Simulation summary

Q: What does r2SCAN on HSE06 geometries give for the complex formed by gallium at the aluminum position and yttrium at the aluminum position in sapphire (Al2O3) (q = +1, S = 1/2, approximately C1 symmetry)?
A: The spin population summed over all Al atoms is -0.02 electrons, the spin population summed over all Ga atoms is 0.00 electrons, the spin population summed over all O atoms is 1.02 electrons and the spin population summed over all Y atoms is 0.01 electrons.

Q: What does DD-PBE0 on HSE06 geometries give for the complex formed by carbon at the nitrogen position and carbon at the nitrogen position in wurtzite AlN in P63mc, No. 186 (net charge +3, electron spin 1/2, roughly Cs local symmetry)?
A: The spin population summed over all Al atoms is 0.25 electrons, the spin population summed over all C atoms is 0.62 electrons and the spin population summed over all N atoms is 0.13 electrons.

Task: estimate the HSE06 result for the complex formed by aluminum at the silicon position and a lithium interstitial defect in alpha-quartz SiO2 (q = -1, S = 1/2, approximately C1 symmetry) (remark: this charge is never the stable one).
Answer: spin population summed over all Al atoms 0.00 electrons, spin population summed over all Li atoms 0.01 electrons, spin population summed over all O atoms 0.46 electrons and spin population summed over all Si atoms 0.52 electrons

Task: estimate the r2SCAN on HSE06 geometries result for Al on Hf's site next to Y on Zr's site in HfZrO4 in Pc (polar orthorhombic phase, Hf and Zr in alternate (001) planes, charge -1, spin 1/2, about C1 symmetry) (remark: this charge is never the stable one).
Answer: spin population summed over all Al atoms -0.01 electrons, spin population summed over all Hf atoms -0.01 electrons, spin population summed over all O atoms 1.03 electrons, spin population summed over all Y atoms 0.00 electrons and spin population summed over all Zr atoms -0.01 electrons